CrPSe3 in Pnma, no. 62 | r2SCAN+rVV10 | dNN(P–Se) 2.31 Å | dNN(Cr–Se) 2.51 Å
HfNpK2O6 in Fm-3m, no. 225 | r2SCAN+U | dNN(Np–O) 2.07 Å | dNN(Hf–O) 2.08 Å | dNN(K–O) 2.94 Å
Ba4P2O in I4mm | r2SCAN+rVV10 | dNN(Ba–O) 2.55 Å | dNN(Ba–P) 3.10 Å
C11H12N2O4S in P-1, no. 2 | r2SCAN+rVV10 | dNN(C–H) 1.08 Å | dNN(C–N) 1.33 Å | nearest-neighbour spacing d(C–C) 1.38 Å | dNN(C–O) 1.38 Å | dNN(O–S) 1.43 Å
VTl2LiO4 in Cmc2_1, no. 36 | r2SCAN meta-GGA | dNN(V–O) 1.71 Å | dNN(Li–O) 1.89 Å | dNN(Tl–O) 2.66 Å
AgSr2Br5 in C2/c, no. 15 | r2SCAN+rVV10 | dNN(Ag–Br) 2.80 Å | dNN(Sr–Br) 3.05 Å
Pd8Cr2Ge in Immm, no. 71 | r2SCAN meta-GGA | dNN(Pd–Ge) 2.38 Å | dNN(Cr–Pd) 2.68 Å | nearest-neighbour spacing d(Pd–Pd) 2.70 Å
Sr(OH)Cl·4H2O in P-1 | r2SCAN+rVV10 | dNN(O–H) 0.97 Å | dNN(H–Cl) 2.17 Å | dNN(Sr–O) 2.56 Å
Ti4BaS8 in R-3m, no. 166 | r2SCAN meta-GGA | dNN(Ti–S) 2.43 Å | dNN(Ba–S) 3.12 Å
Zn3Pd2Sr in Cmcm, no. 63 | r2SCAN meta-GGA | dNN(Pd–Zn) 2.53 Å | nearest-neighbour spacing d(Zn–Zn) 2.53 Å | dNN(Sr–Zn) 3.24 Å
Bi2CrZr3Hf3 in P-62m, no. 189 | r2SCAN meta-GGA | dNN(Zr–Cr) 2.67 Å | dNN(Hf–Cr) 3.04 Å | dNN(Zr–Bi) 3.04 Å
CoFe7 in P2/m, no. 10 | r2SCAN meta-GGA | dNN(Fe–Co) 2.44 Å | nearest-neighbour spacing d(Fe–Fe) 2.46 Å
La3CuGa3Ge2 in P-62m | r2SCAN meta-GGA | dNN(Cu–Ga) 2.71 Å | dNN(La–Cu) 2.94 Å | dNN(Ga–Ge) 2.95 Å
Zn2PuP2 in P-3m1, no. 164 | r2SCAN meta-GGA | dNN(Zn–P) 2.42 Å | dNN(Pu–P) 2.92 Å
Cu2EuSiS4 in I-42m, no. 121 | r2SCAN meta-GGA | dNN(Si–S) 2.12 Å | dNN(Cu–S) 2.37 Å | dNN(Eu–S) 2.93 Å
Al3GaZn2 in P6_3/mmc, no. 194 | r2SCAN meta-GGA | dNN(Zn–Al) 2.75 Å | nearest-neighbour spacing d(Ga–Ga) 2.83 Å